{"formula": "barium lanthanum nickel arsenide (BaLaNi2As2)", "sg": "P-3m1", "case": "(11-20) slab, 4.1 Å thick film", "xc": "DFT (PBEsol)", "surface energy [J/m^2]": 1.1}
{"formula": "intermetallic In2Al(001) surface", "sg": "C2/c", "case": "8.9 Å thick film", "xc": "HSE06 hybrid DFT", "remark": "doubtful", "average DOS within approximately ±0.2 eV of the Fermi level [states/eV per atom]": 0.358}
{"formula": "Ni2MnGa", "sg": "I4/mmm", "case": "(100) surface, 3.7 Å film", "xc": "r2SCAN meta-GGA", "net spin moment [Bohr magnetons per atom]": 1.2}
{"formula": "Ca2Al2O5", "sg": "Ima2", "case": "Co substituting for Al (4-fold site), 1 in 8", "xc": "DFT (PBEsol)", "M_tot per cell [μB]": 4, "largest local spin magnetic moment μ_spin [μB]": 2.635}
{"formula": "barium gallium aluminum telluride (BaGaAlTe4)", "sg": "P4/nbm", "xc": "HSE06 hybrid DFT", "cell length a [angstrom]": 8.591, "c [angstrom]": 6.740, "crystallographic density Dx [g/cm3]": 4.970, "average nearest-neighbor distance [angstrom]": 2.774, "closest atom–atom distance [angstrom]": 2.630}
{"formula": "Ta2CN", "sg": "Cmc21", "case": "(110) surface, 4.1 Å film", "xc": "HSE06 hybrid DFT", "remark": "doubtful: it includes the strain energy of another functional's geometry", "surface energy [J/m^2]": 2.8}
{"formula": "Ag1 B1 C4 P4", "sg": "P-43m", "xc": "DFT-LDA", "average electron effective mass [m₀]": 1.87}
{"formula": "ordered GaP0.2As0.8(100) surface", "sg": "I-4m2", "case": "6.0 Å thick film", "xc": "WC", "E_vac − E_CBM [eV]": 4.8}
{"formula": "intermetallic TaZn3", "sg": "P4/mmm", "case": "Mn replacing Ta, site fraction 1/8", "xc": "BEEF-vdW", "average DOS within approximately ±0.4 eV of the Fermi level [states/eV per atom]": 0.299, "DOS spin polarization near EF [%]": 7.29, "M_tot per cell [μB]": 3.247, "largest local spin magnetic moment μ_spin [μB]": 3.102}
{"formula": "intermetallic Ta8Ir(110) surface", "sg": "I4/mmm", "case": "20.5 Å thick film", "xc": "HSE12s", "remark": "doubtful: it includes the strain energy of another functional's geometry", "surface energy [J/m^2]": 3.0}
{"formula": "In3PAs2", "sg": "P21", "case": "neutral As vacancy (site 1 of 2), 24-atom cell, from the pure elements", "xc": "r²SCAN+D3(BJ)-ATM", "E_f [eV]": 2.8}
{"formula": "nickel copper sulfide (NiCuS4)", "sg": "C2/c", "case": "2D sheet, 1L", "xc": "PBEsol+DMFT", "computed E_gap [eV]": 0.0}